DFT results

Crystal & Symmetry & System & Theory & Remark & Result \\
\hline
clean Mo(110) & - & reaction Mo(MeCp)(CO)2(NO) → Mo(MeCp)(CO)2(NO)* (between the inhibitors; Mo(MeCp)(CO)2(NO) = dicarbonyl(methylcyclopentadienyl)(nitrosyl)molybdenum) at a full inhibitor layer of butanethiol (bound by BuSH → C4H9S* + ½ H2; 5.9 per nm²), less one molecule per cell,, 1.54 nm² cell, gas at 10 Pa & transition-state theory on r2SCAN+rVV10 & not checked against measurements; from a constrained structure, not a true saddle; other bonds change too; the inhibitors move aside, over an unknown barrier; the top may be a constrained point on the way into the layer; with estimated vibrations & log10 of the net rate per site in s⁻¹ at 150 °C, ignoring competing reactions -8.4; log10 of the net rate per site in s⁻¹ at 250 °C, ignoring competing reactions -7.2; log10 of the net rate per site in s⁻¹ at 350 °C, ignoring competing reactions -6.3 \\
2×1-reconstructed Si(100) with both atoms of each dimer terminated by one H apiece & - & reaction Ru(chd)(CO)3 → Ru(chd)(CO)2* + CO (Ru(chd)(CO)3 = tricarbonyl(1,3-cyclohexadiene)ruthenium), 1.18 nm² cell & optB88-vdW//r2SCAN+rVV10 & r2SCAN+rVV10 missed its lab check on barriers & activation energy from the adsorbed state 1.41 eV; apparent barrier (transition state vs. separated reactants) 0.76 eV \\
the gas-phase oxidative addition Pt(CH3)2 + SiH4 → PtH(SiH3)(CH3)2 & - & - & ωB97M-V//ωB97X-D3(BJ) & this method missed its lab check on transition metals' reaction enthalpies; a species has a lower, rearranged form; the bond is only partly broken in the product & H(products) − H(reactants) at 298 K -85.2 kJ/mol; Gibbs free energy change for the reaction at 100 °C and 1 bar -36.7 kJ/mol; Gibbs free energy change for the reaction at 200 °C and 1 bar -23.3 kJ/mol; Gibbs free energy change for the reaction at 300 °C and 1 bar -10.0 kJ/mol; Gibbs free energy change for the reaction at 400 °C and 1 bar 3.1 kJ/mol \\
polar orthorhombic ZrO$_{2}$ with Te substituting for 6.25% of the cations & - & stress-free, one quasi-random Zr30Te2O64 cell, single domain, axis 1 the long one and 3 along the polarization as counted from fluorite & DFT-r2SCAN & not checked against measurements & piezoelectric strain coefficient d$_{33}$ -0.9 pm/V; piezoelectric strain coefficient d$_{31}$ -4.3 pm/V; piezoelectric strain coefficient d$_{32}$ -2.2 pm/V; piezoelectric strain coefficient d$_{15}$ -3.7 pm/V; piezoelectric strain coefficient d$_{24}$ 8.6 pm/V; effective d33,f of a film clamped by its substrate, along c -2.84 pm/V \\
gaseous InF(NH2) & - & name: amidofluoroindium & ωB97M-V without VV10//ωB97X-D3(BJ) & not checked against measurements & α$_{iso}$ (static, electronic) 7.86 Å^3 \\
Sn-substituted wurtzite Zn$_{0.67}$Mg$_{0.33}$O (cation-site fraction 4.17%) with compensating cation vacancies (cation-site fraction 4.17%) & - & stress-free, one quasi-random Zn28Mg16Sn2O48 cell, single domain & DFT (LDA) & the same calculation in r2SCAN+rVV10 missed its lab check; functionals disagree widely & piezoelectric strain coefficient d$_{33}$ 36.9 pm/V; effective d33,f of a film clamped by its substrate, along c 15.81 pm/V \\
gaseous Rh(O)H2 & - & name: dihydridooxorhodium & r2SCAN-D4//ωB97X-D3(BJ) & not checked against measurements & first vertical ionization energy 9.25 eV; adiabatic IE with rearrangement upon ionization 8.89 eV; electron affinity (vertical) 1.79 eV; adiabatic EA 1.96 eV; vertical detachment energy (VDE) of the anion 2.01 eV \\
non-crystalline Al$_{2}$O$_{3}$ carrying 7.2 OH per nm² of surface & - & surface Al atom (bonded to 5 O, and to O of the adsorbate; 1.9 Å below the adsorbate-free surface's top heavy atom) beside intact adsorbed tBuCOOH, coverage 0.90 per nm² & r2SCAN on r2SCAN+rVV10 geometries & one small patch, and a learned potential made the glass; the surface is metastable, as it has a lower form & initial-state Bader charge of Al (no core hole) 2.52 e; final-state partial charge on Al from Bader analysis, including the charge of the core hole 2.97 e \\
Hf$_{0.5}$Zr$_{0.5}$O$_{2}$ (polar orthorhombic Pca2₁) doped with Al on 6.25% of the cation sublattice and charge-balanced by vacancies on 1.56% of O sites & - & (001) film at -2% biaxial strain, one quasi-random Hf15Zr15Al2O63 cell, uniform polarization reversal with oxygen crossing the cation planes, through Pbcm & HSE06 on r2SCAN+rVV10 geometries & not checked against measurements & ferroelectric switching barrier 145.9 meV per formula unit \\
a-InGaZnO$_{4}$ model prepared by cooling at 270 K/ps & - & Ga atom (neighbours O at 1.87, 1.87 and 1.91 Å; H at 1.51 Å; nearest metal In at 2.96 Å; 1.51 Å from the defect) at an O vacancy holding one H (charge -1; as H on metal; the missing O was bonded to 2 In and 1 Ga; nearest metals Zn at 1.7 Å, In at 2.0 Å, In at 2.5 Å, Zn at 3.0 Å and Ga at 3.5 Å) & HSE06 ΔSCF on r2SCAN geometries & not checked against measurements; a learned potential made the glass; it may ionize in a larger cell; metals trap two of the electrons, and in HSE06 such forms are almost never as stable as charge +1; without the cell's charged background, about 0.2 eV higher per unit of positive charge & Ga 2p core-level shift (CLS) from the mean Ga binding energy in the pristine film -0.24 eV \\
gallium nitride & P6$_{3}$mc, no. 186 & N monovacancy at an I₁-type intrinsic stacking fault on the (0001) plane, charge +1 & HSE06 on r2SCAN geometries & not checked against measurements & dopant segregation energy at the site closest to the fault plane, taken from the side of the polar fault with the lower dopant energy, negative values meaning segregation is favored 0.036 eV; dopant segregation energy at the most favorable site near the fault, taken from the side of the polar fault with the lower dopant energy, negative values meaning segregation is favored -0.005 eV \\
gaseous isopropoxodimethylaluminium (AlMe2(OiPr)) & - & Al atom (bonded to O and 2 C), isolated molecule & HSE06 ΔSCF on r2SCAN+rVV10 geometries & its lab check passed, but lacked some of these elements & shift in Al 2p3/2 core ionisation energy relative to aluminum attached to 3 Cl in AlCl$_{3}$ gas -3.21 eV \\